Simulation summary

Na$_4$CoTeO$_6$ (space group P2/c), at a temperature of 300 K / r2SCAN+U / κ$_L$ along a 3.5 W/m-K / b-direction phonon thermal conductivity k$_{ph}$ 2.8 W/m-K / κ$_L$,c 4.2 W/m-K
FeS (space group Cmme), at 600 K / r2SCAN+rVV10 / κ$_L$ 5.9 W/m-K / lattice thermal conductivity without isotope scattering 5.9 W/m-K / lattice thermal conductivity of a polycrystal with 100 nm grains 4.3 W/m-K / phonon thermal diffusivity 2.7 mm²/s / volumetric heat capacity at constant volume 2.19 MJ/(m³ K) / heat-capacity-weighted phonon–phonon linewidth in per cent of frequency 2.2
alpha-arsenic telluride (space group C2/m), at a temperature of 300 K / r2SCAN+rVV10 / κ$_L$ along a 0.57 W/m-K / b-direction phonon thermal conductivity k$_{ph}$ 2.3 W/m-K / κ$_L$,c 0.96 W/m-K; vs measured: thermal conductivity = 2.5 W/(m K) (298 K)
Sr2Cu2O5 (space group Pbam), at 300 K / r2SCAN / κ$_L$ 3.0 W/m-K / lattice thermal conductivity without isotope scattering 3.0 W/m-K / lattice thermal conductivity of a polycrystal with 100 nm grains 2.5 W/m-K / phonon thermal diffusivity 1.1 mm²/s / volumetric heat capacity at constant volume 2.85 MJ/(m³ K) / heat-capacity-weighted phonon–phonon linewidth in per cent of frequency 4.1
layered perovskite potassium tetrafluoronickelate(II), at a temperature of 300 K / r2SCAN+U / κ$_L$ 2.8 W/m-K / lattice thermal conductivity without isotope scattering 2.8 W/m-K / lattice thermal conductivity of a polycrystal with 100 nm grains 2.2 W/m-K / phonon thermal diffusivity 1.1 mm²/s / volumetric heat capacity at constant volume 2.48 MJ/(m³ K) / heat-capacity-weighted phonon–phonon linewidth in per cent of frequency 4.8
LaGeSbO6 (space group P312), at 300 K / r2SCAN / κ$_L$ 9.2 W/m-K / lattice thermal conductivity without isotope scattering 9.3 W/m-K / lattice thermal conductivity of a polycrystal with 100 nm grains 6.3 W/m-K / phonon thermal diffusivity 4.0 mm²/s / volumetric heat capacity at constant volume 2.32 MJ/(m³ K) / heat-capacity-weighted phonon–phonon linewidth in per cent of frequency 1.2
Mg$_3$Nb$_2$O$_8$ (space group C2/m), at a temperature of 300 K / r2SCAN / κ$_L$ 11 W/m-K / lattice thermal conductivity without isotope scattering 11 W/m-K / lattice thermal conductivity of a polycrystal with 100 nm grains 6.5 W/m-K / phonon thermal diffusivity 4.1 mm²/s / volumetric heat capacity at constant volume 2.59 MJ/(m³ K) / heat-capacity-weighted phonon–phonon linewidth in per cent of frequency 1.5
YCu$_2$ScTe$_4$ (space group P2/m), at a temperature of 300 K / r2SCAN+rVV10 / κ$_L$ 1.8 W/m-K / lattice thermal conductivity without isotope scattering 1.9 W/m-K / lattice thermal conductivity of a polycrystal with 100 nm grains 1.3 W/m-K / phonon thermal diffusivity 1.2 mm²/s / volumetric heat capacity at constant volume 1.50 MJ/(m³ K) / heat-capacity-weighted phonon–phonon linewidth in per cent of frequency 4.0
SrCu$_2$O$_4$ (space group I4$_1$/a), at a temperature of 300 K / r2SCAN / κ$_L$ along a 14 W/m-K / b-direction phonon thermal conductivity k$_{ph}$ 14 W/m-K / κ$_L$,c 15 W/m-K
CuGaF6 (space group R-3), at 600 K / r2SCAN / κ$_L$ along a 5.6 W/m-K / b-direction phonon thermal conductivity k$_{ph}$ 5.6 W/m-K / κ$_L$,c 8.1 W/m-K
Ca$_2$CuRh$_3$O$_8$ (space group Cm), at a temperature of 300 K / r2SCAN / κ$_L$ 9.8 W/m-K / lattice thermal conductivity without isotope scattering 9.8 W/m-K / lattice thermal conductivity of a polycrystal with 100 nm grains 5.6 W/m-K / phonon thermal diffusivity 3.9 mm²/s / volumetric heat capacity at constant volume 2.52 MJ/(m³ K) / heat-capacity-weighted phonon–phonon linewidth in per cent of frequency 0.90
calcium thiogallate (space group Cccm), at a temperature of 300 K / r2SCAN / κ$_L$ 3.1 W/m-K / lattice thermal conductivity without isotope scattering 3.1 W/m-K / lattice thermal conductivity of a polycrystal with 100 nm grains 2.3 W/m-K / phonon thermal diffusivity 1.8 mm²/s / volumetric heat capacity at constant volume 1.68 MJ/(m³ K) / heat-capacity-weighted phonon–phonon linewidth in per cent of frequency 2.3
Y$_2$HfO$_5$ (space group Pnma), at a temperature of 300 K / r2SCAN / κ$_L$ 6.0 W/m-K / lattice thermal conductivity without isotope scattering 6.0 W/m-K / lattice thermal conductivity of a polycrystal with 100 nm grains 3.8 W/m-K / phonon thermal diffusivity 2.6 mm²/s / volumetric heat capacity at constant volume 2.31 MJ/(m³ K) / heat-capacity-weighted phonon–phonon linewidth in per cent of frequency 2.4
CaPdPt$_2$O$_6$ (space group Cmmm), at a temperature of 600 K / r2SCAN / κ$_L$ along a 18 W/m-K / b-direction phonon thermal conductivity k$_{ph}$ 14 W/m-K / κ$_L$,c 26 W/m-K
HgGaSbTe (space group R3m), at 300 K / r2SCAN+rVV10 / κ$_L$ along a 2.2 W/m-K / b-direction phonon thermal conductivity k$_{ph}$ 2.2 W/m-K / κ$_L$,c 1.2 W/m-K
CaIn$_2$SnTe$_4$ (space group P2/m), at a temperature of 300 K / r2SCAN+rVV10 (remark: metallic, and in good metals electrons carry most of the heat; the lattice part leaves out scattering by electrons, so may be too high) / κ$_L$ 1.4 W/m-K / lattice thermal conductivity without isotope scattering 1.4 W/m-K / lattice thermal conductivity of a polycrystal with 100 nm grains 1.3 W/m-K / phonon thermal diffusivity 1.1 mm²/s / volumetric heat capacity at constant volume 1.31 MJ/(m³ K) / heat-capacity-weighted phonon–phonon linewidth in per cent of frequency 4.1
Ti2Fe3Sb2 (space group R3m), at 300 K / r2SCAN / κ$_L$ along a 11 W/m-K / b-direction phonon thermal conductivity k$_{ph}$ 11 W/m-K / κ$_L$,c 9.6 W/m-K
Zn3Sn2O7 (space group Cmc21), at 600 K / r2SCAN / κ$_L$ 3.2 W/m-K / lattice thermal conductivity without isotope scattering 3.2 W/m-K / lattice thermal conductivity of a polycrystal with 100 nm grains 2.5 W/m-K / phonon thermal diffusivity 0.92 mm²/s / volumetric heat capacity at constant volume 3.49 MJ/(m³ K) / heat-capacity-weighted phonon–phonon linewidth in per cent of frequency 4.8
BeCdGe$_2$P$_4$ (space group I$\bar{4}$), at a temperature of 300 K / r2SCAN / κ$_L$ along a 21 W/m-K / b-direction phonon thermal conductivity k$_{ph}$ 21 W/m-K / κ$_L$,c 18 W/m-K
o-yttrium manganite, at a temperature of 600 K / r2SCAN+U / κ$_L$ 3.2 W/m-K / lattice thermal conductivity without isotope scattering 3.2 W/m-K / lattice thermal conductivity of a polycrystal with 100 nm grains 2.8 W/m-K / phonon thermal diffusivity 0.94 mm²/s / volumetric heat capacity at constant volume 3.41 MJ/(m³ K) / heat-capacity-weighted phonon–phonon linewidth in per cent of frequency 4.1
CrTiWO$_6$ (space group P4$_2$nm), at a temperature of 300 K / r2SCAN+U / κ$_L$ along a 9.3 W/m-K / b-direction phonon thermal conductivity k$_{ph}$ 9.3 W/m-K / κ$_L$,c 9.3 W/m-K
GeSbTe$_3$ (space group R$\bar{3}$), at a temperature of 300 K / r2SCAN+rVV10 / κ$_L$ along a 2.2 W/m-K / b-direction phonon thermal conductivity k$_{ph}$ 2.2 W/m-K / κ$_L$,c 0.73 W/m-K
Sr$_3$Mn$_2$TiO$_9$ (space group P$\bar{3}$m1), at a temperature of 300 K / r2SCAN+U / κ$_L$ 8.1 W/m-K / lattice thermal conductivity without isotope scattering 8.1 W/m-K / lattice thermal conductivity of a polycrystal with 100 nm grains 6.3 W/m-K / phonon thermal diffusivity 2.8 mm²/s / volumetric heat capacity at constant volume 2.91 MJ/(m³ K) / heat-capacity-weighted phonon–phonon linewidth in per cent of frequency 2.5
SrAu2Te2 (space group P-3m1), at 300 K / r2SCAN+rVV10 (remark: metallic, and in good metals electrons carry most of the heat; the lattice part leaves out scattering by electrons, so may be too high) / κ$_L$ along a 0.92 W/m-K / b-direction phonon thermal conductivity k$_{ph}$ 0.92 W/m-K
ZnTaNbO6 (space group P21212), at 300 K / r2SCAN / κ$_L$ 3.6 W/m-K / lattice thermal conductivity without isotope scattering 3.7 W/m-K / lattice thermal conductivity of a polycrystal with 100 nm grains 2.8 W/m-K / phonon thermal diffusivity 1.3 mm²/s / volumetric heat capacity at constant volume 2.76 MJ/(m³ K) / heat-capacity-weighted phonon–phonon linewidth in per cent of frequency 2.2
Li2Si2O5 (space group Pbcn), at 600 K / r2SCAN / κ$_L$ along a 3.9 W/m-K / b-direction phonon thermal conductivity k$_{ph}$ 4.7 W/m-K / κ$_L$,c 3.6 W/m-K
YBiO4 (space group P21/c), at 600 K / r2SCAN / κ$_L$ 1.6 W/m-K / lattice thermal conductivity without isotope scattering 1.6 W/m-K / lattice thermal conductivity of a polycrystal with 100 nm grains 1.4 W/m-K / phonon thermal diffusivity 0.56 mm²/s / volumetric heat capacity at constant volume 2.90 MJ/(m³ K) / heat-capacity-weighted phonon–phonon linewidth in per cent of frequency 5.6
double half-Heusler Ti$_2$Ni$_2$InSb, at a temperature of 300 K / r2SCAN / κ$_L$ along a 15 W/m-K / b-direction phonon thermal conductivity k$_{ph}$ 15 W/m-K / κ$_L$,c 13 W/m-K
Co$_5$RhO$_8$ (space group R$\bar{3}$m), at a temperature of 600 K / r2SCAN+U / κ$_L$ along a 23 W/m-K / b-direction phonon thermal conductivity k$_{ph}$ 23 W/m-K / κ$_L$,c 27 W/m-K
Gd2NBr3 (space group P-1), at 300 K / r2SCAN+rVV10 / κ$_L$ along a 0.72 W/m-K / b-direction phonon thermal conductivity k$_{ph}$ 0.81 W/m-K / κ$_L$,c 1.1 W/m-K
WRh$_3$ (space group P6$_3$/mmc), at a temperature of 600 K / r2SCAN (remark: metallic, and in good metals electrons carry most of the heat; by r2SCAN, their part is 34 W/(m K) at 300 K; the lattice part leaves out scattering by electrons, so may be too high) / κ$_L$ along a 5.6 W/m-K / b-direction phonon thermal conductivity k$_{ph}$ 5.6 W/m-K / κ$_L$,c 9.4 W/m-K
tellurium disulfide (space group C2), at a temperature of 300 K / r2SCAN+rVV10 / κ$_L$ 2.4 W/m-K / lattice thermal conductivity without isotope scattering 2.4 W/m-K / lattice thermal conductivity of a polycrystal with 100 nm grains 1.8 W/m-K / phonon thermal diffusivity 1.7 mm²/s / volumetric heat capacity at constant volume 1.42 MJ/(m³ K) / heat-capacity-weighted phonon–phonon linewidth in per cent of frequency 2.9